First-principles data

CdAl<sub>2</sub>SeTe<sub>3</sub> in P1, no. 1, [010] axis strained uniaxially by +1.5%
functional: r²SCAN
volume per atom: 31.5 Å³ per atom

NiVP<sub>2</sub> in P6<sub>3</sub>/mmc, no. 194
functional: PBEsol+DMFT
largest long-lived d-shell local moment in the paramagnetic state: 0.150 Bohr magnetons
maximum short-time (τ = 0) d-shell moment: 1.808 Bohr magnetons
quasiparticle mass enhancement: 1.186

Y<sub>2</sub>GaSi<sub>2</sub> in C2/m, no. 12
functional: r²SCAN
volume per atom: 20.5 Å³ per atom

V4CrMo5 in Amm2
functional: r²SCAN
near-Fermi-level density of states (DOS, window half-width ≈ 0.4 eV): 0.656 states/eV per atom
largest normal-mode wavenumber at the simulation cell's Brillouin-zone center: 306.2 cm⁻¹
ΔE<sub>mix</sub> vs. I4/mmm V<sub>2</sub>Cr<sub>3</sub> and I4/mmm V<sub>2</sub>Mo<sub>3</sub>: 20.86 meV atom⁻¹

BeCuGaSe3 in Cm
functional: r2SCAN+D4
calculated E<sub>g</sub> (direct): 1.037 eV

YCoGa<sub>5</sub> in P4/mmm, no. 123
functional: HSE
formation energy per atom: -0.43 eV per atom

ordered Sn<sub>0.25</sub>Si<sub>0.375</sub>Ge<sub>0.375</sub> in Cm, no. 8
functional: DFT-LDA
remark: doubtful: the gap is so narrow that the bands may be inverted
directional harmonic mean hole mass ⟨1/m<sub>h</sub>*⟩⁻¹: 0.105 m_e

CuGeAsS in R3m, no. 160
functional: GGA-PBEsol
elastic tensor component C<sub>33</sub>: 157.9 GPa
elastic tensor component C<sub>44</sub>: 30.34 GPa
polycrystalline Poisson's ratio ν (Hill average): 0.301
v<sub>L</sub> (polycrystal): 4.966 km/s
shear sound speed (polycrystalline): 2.649 km/s
Debye temperature from elastic constants: 326.1 K

Ga<sub>4</sub>Al<sub>3</sub>PAs<sub>6</sub> in R3m, no. 160
functional: DD-r2SCANH
calculated band gap: 1.88 eV

MgZnTe2 in P-4m2
functional: DD-r2SCANH
calculated band gap: 2.85 eV

ordered Ba<sub>0.25</sub>Sr<sub>0.75</sub>AuSb in C2/m, no. 12
functional: GGA-PBEsol
calculated band gap: 0.00 eV

ordered K<sub>0.5</sub>Na<sub>0.5</sub>LiSe in P4mm, no. 99, in the unit cell of KNaLi<sub>2</sub>S<sub>2</sub>
functional: r²SCAN
calculated E<sub>g</sub> (direct): 3.320 eV

ordered Mg<sub>0.25</sub>Cd<sub>0.25</sub>Zn<sub>0.5</sub>S in I-42m, no. 121
functional: GGA-PBEsol
volume per atom: 21.3 Å³ per atom

K2HfH6 in P-62m, +1.5% biaxial strain in the (0001) plane
functional: r²SCAN
softest optical mode frequency at q = 0 (negative if unstable): 81.90 cm⁻¹
orientationally averaged electronic relative permittivity ε<sub>r</sub>,∞: 3.488
static refractive index n(0) averaged over directions: 1.868
double refraction (n<sub>e</sub> − n<sub>o</sub>): 0.175

Cs<sub>2</sub>MgGeTe<sub>4</sub> in I-42m, no. 121
functional: GGA-PBEsol
volume per atom: 36.7 Å³ per atom

hcp metallic rhodium in P6<sub>3</sub>/mmc, no. 194, under 12 GPa
functional: PBEsol+SOC
near-Fermi-level density of states (DOS, window half-width ≈ 0.2 eV): 1.555 states/eV per atom